| crystal | symmetry | case | method | result |
|---|---|---|---|---|
| tetragonal Rh5GaS8 | I-4m2 | neutral O interstitial, 28-site supercell | MS-B86bl | density of electronic states g(E) within roughly 0.4 eV on either side of the Fermi level 0.412 states/eV per atom |
| tetragonal Be12Mo | I4/mmm | neutral vacancy on the Be sublattice (10-fold site), 52-site supercell | r2SCAN meta-GGA | density of electronic states g(E) within roughly 0.4 eV on either side of the Fermi level 0.166 states/eV per atom |
| anti-CdI2-type Ti2O | P-3m1 | As substituting for Ti, 1 in 18 | HSE12s | density of electronic states g(E) within roughly 0.4 eV on either side of the Fermi level 0.317 states/eV per atom |
| C54-titanium disilicide | - | Cd incorporated on the Si sublattice, doped with 6.25% cadmium | r2SCAN meta-GGA | density of electronic states g(E) within roughly 0.4 eV on either side of the Fermi level 0.420 states/eV per atom |
| tetragonal Hf2Pt9Ga | P4/mmm | neutral antisite Ga on the Pt sublattice (site 3 of 4), 24-site supercell | GGA-PBEsol | density of electronic states g(E) within roughly 0.4 eV on either side of the Fermi level 0.315 states/eV per atom |
| tetragonal Sr2Pd4CuGe3 | P-4m2 | neutral vacancy on the Pd sublattice (site 2 of 3), 30-site supercell | r2SCAN+SOC | density of electronic states g(E) within roughly 0.4 eV on either side of the Fermi level 0.500 states/eV per atom |
| tetragonal ZrNb2Al | P4/mmm | - | GGA-PBEsol | density of electronic states g(E) within roughly 0.4 eV on either side of the Fermi level 0.948 states/eV per atom |
| tetragonal TaPt | P4/nmm | Ni incorporated on the Pt sublattice, substituted fraction x = 1/16 | r2SCAN+rVV10 | density of electronic states g(E) within roughly 0.4 eV on either side of the Fermi level 0.456 states/eV per atom |
| monoclinic In2Al2N3Sb | Pm | - | GAM | density of electronic states g(E) within roughly 0.4 eV on either side of the Fermi level 0.141 states/eV per atom |
| rhombohedral Co3Ga3Ge | R-3m | neutral antisite Co on the Ga sublattice, 28-site supercell | GGA-PBEsol | density of electronic states g(E) within roughly 0.4 eV on either side of the Fermi level 0.717 states/eV per atom; spin polarization near EF -20.63 %; total magnetic moment per cell 5.573 μB; largest local spin magnetic moment μ_spin 1.344 μB |
| CaAgTl2Al | F222 | - | SOGGA11 | density of electronic states g(E) within roughly 0.4 eV on either side of the Fermi level 0.346 states/eV per atom |
| hexagonal CaZn2Ga3 | P6/mmm | Au incorporated on the Zn sublattice, substituted fraction x = 1/12 | DFT-LDA | density of electronic states g(E) within roughly 0.4 eV on either side of the Fermi level 0.333 states/eV per atom |